DFT results

Crystal, Symmetry, Case, Theory, Calculated energy band gap [eV]
AgCaGa2Si, Imm2, on the lattice of CaCuGa2Si, HSE06, 0.00